Computed values

We ran HISS on extra O atom at an interstitial site near the amorphous Al₂O₃/amorphous InGa₃Zn₂O₈ interface (within amorphous Al₂O₃, 2.9 Å off interface 2, attached to 2 O in charge state q = +2, to 3 Al in charge state q = -2) (remark: one site in one model; a metastable level in HSE06; the glass itself may hold the carrier; the same calculation in HSE06 missed its lab check) and found that its transition level above valence band of amorphous InGa3Zn2O8 (0/-1) is 2.99 eV.

When oxygen vacancy with 2 incorporated hydrogen atoms near the interface of amorphous HfO₂ on amorphous InGa₃Zn₂O₈ (a-HfO₂ side of interface 1, d = 1.0 Å) is calculated with r²SCAN (remark: one site in one model; one charge is only metastable; the passivant doesn't stay bonded at the defect; includes a wider rearrangement of the stack; the same calculation in HSE06 missed its lab check), the transition level above valence band of amorphous InGa3Zn2O8 (+4/+3) is 4.26 eV and the transition level above valence band of amorphous InGa3Zn2O8 (+4/+2) is 2.09 eV.